Computed values

crystal  space group  case  functional  remark  average electron effective mass [m_e]
monoclinic cesium hydrogen sulfate  -  -1.6% [100] uniaxial strain  DFT (LDA)  -  0.51
Bi$_{3}$SbTe$_{6}$  R3m, no. 160  (0001)-plane biaxial strain: -0.8%  PBE+D3(BJ)  doubtful: the gap is so narrow that the bands may be inverted  0.08
rock-salt LiCl  Fm-3m, no. 225  under an applied pressure of 6 GPa  DFT-r2SCAN  -  0.42
La$_{4}$N$_{2}$S$_{3}$  Pnnm, no. 58  -  vdW-DF-cx  -  0.93
ZrBr$_{4}$  P2/c, no. 13  at the lattice parameters of ZrCl$_{4}$  GLLB-SC  doubtful: the result may have an error that comes from the set-up or the analysis  1.20
Sr2HfZrO6  P4/m  on the lattice of Sr2HfTiO6  DFT-PBEsol  -  0.48
InAl$_{2}$GaSe$_{6}$  -  nanosheet  DFT-PBE  -  0.39
shcherbinaite (V$_{2}$O$_{5}$)  -  (001)-plane biaxial strain: -2.4%  DFT-r2SCAN  -  3.32
corundum-type Rh$_{2}$O$_{3}$  -  (10-10)-plane biaxial strain: -0.75%  DFT-PBE  -  2.41
cotunnite-type SrH$_{2}$  -  (001)-plane biaxial strain: -3.6%  RPBE  -  0.59
Zn6MoWN8  Pm  -  DFT-PBEsol  -  1.45
Pb$_{2}$ZrHfO$_{6}$  Pmm2, no. 25  (001)-plane biaxial strain: +1%  DFT-r2SCAN  -  0.33